Simulation summary

MgNa₄Si₂Se₆ (C2), (11-1) slab
functional: r2SCAN
surface energy: 0.35 J/m²

ordered Ba₀.₈₇₅Sr₀.₁₂₅TiO₃ (I4mm), (100) slab
functional: r²SCAN+U
surface energy: 1.23 J/m²

Pt₅BaGe₂ (Immm), (110) slab
functional: r2SCAN
surface energy: 0.84 J/m²

CON6 (Pnma), (010) surface
functional: r²SCAN+rVV10
surface energy: 0.12 J/m²